NaBe4As3 in No. 123 was studied in r²SCAN, where its volume equals 16 Å^3/atom.
Within SG4, Sn6STe5 in No. 164 (pressurized to 1 GPa) is found to have a volume of 29 Å^3/atom.